DFT results

Q: What does PBEsol give for MgCd2ZnS4 in #160?
A: The low-frequency dielectric constant is 9.

Q: What does r²SCANh give for Mg3ZnO4 in #221?
A: The computed band gap is 4.0 eV.

Q: What does PBEsol give for CuAg in #141?
A: The N(E) within ~0.2 eV of EF is 0.295 states/eV per atom, the Fermi-surface average of vF is 11.25 10⁵ m/s, the isotropic shear modulus μ (Hill approximation) is 26.56 GPa, the Hill-averaged Young's modulus is 74.89 GPa, the elastic modulus C11 is 149.2 GPa and the elastic modulus C12 is 143.4 GPa.

Task: estimate the WC result for SrZnO2 in R-3m.
Answer: hole effective mass (harmonic mean over directions) 1.370 mₑ

Task: estimate the PBEsol result for VMnIrNi in #47 (remark: doubtful).
Answer: V/N 12 A^3/atom

Q: What does MACE-MPA-0 (machine-learned potential) give for Ti2CGe MAX phase (biaxial ε∥ = +1.5%, (10-10) plane)?
A: The elastic strain energy is 5.213 meV/atom and the average in-plane stress (tensile positive) is 4.152 GPa.

Q: What does r²SCAN give for Nb4Mo3Ru in #47?
A: The V/N is 16 A^3/atom.

Task: estimate the HSE03 result for NbRh3Ga2 in #123 (remark: without LO-TO splitting).
Answer: ω_max(Γ) 249 cm⁻¹